At the DFT (PBEsol) level, N₃NbTi₂(100) surface (space group C2/m) (thickness t = 6.5 Å) (remark: doubtful: it includes the strain energy of another functional's geometry) shows a surface energy γ of 1.54 J/m2.
At the DFT (LDA) level, the (11-20) surface of SrGe2 (space group P-3m1) (6.2 Å film) (remark: doubtful: it includes the strain energy of another functional's geometry) shows a surface energy γ of 0.89 J/m2.